Computed values

WMoF6 (R-3) | r2SCAN+U | nearest-neighbour Mo–F distance: 2.06 angstrom | nearest-neighbour W–F distance: 2.07 angstrom
SrCa2V2O8 (R-3) | DFT (r2SCAN) | nearest-neighbour V–O distance: 1.68 angstrom | nearest-neighbour Ca–O distance: 2.37 angstrom | nearest-neighbour Sr–O distance: 2.60 angstrom